DFT results

| Formula | System | Functional | Remark | Transition level above valence band of 4H-SiC (-1/-2) [eV] | Transition level below conduction band of 4H-SiC (-1/-2) [eV] | Transition level above valence band of amorphous SiO2 (-1/-2) [eV] | Transition level below conduction band of amorphous SiO2 (-1/-2) [eV] |
|---|---|---|---|---|---|---|---|
| C vacancy near the SiO2 interface on both polar faces of 4H-SiC (model 3) | depth 3.2 Å in 4H-SiC from interface 2, C-face (000-1) 4H-SiC/SiO2, 4-fold Si-coordinated site | HSE06 | one site in one model; a metastable level; the carrier is trapped on other atoms nearby; involves a charge that breaks a bond of the interface's own; this method missed its lab check | 2.50 | 0.63 | 5.18 | 2.29 |